Calculated properties

According to harmonic transition-state theory on rev-vdW-DF2, the reaction CHNH* → HCN* + H* on W(110) (remark: this method missed its lab check on barriers) has a base-10 logarithm of the forward reaction rate constant in s⁻¹ at 200 °C of 4.1, a base-10 logarithm of the forward reaction rate constant in s⁻¹ at 300 °C of 5.6, a base-10 logarithm of the forward reaction rate constant in s⁻¹ at 400 °C of 6.8 and a log₁₀(k_−1/s⁻¹), reverse step, per site with θ = 1 for each reacting adsorbate, T = 300 °C of -2.1.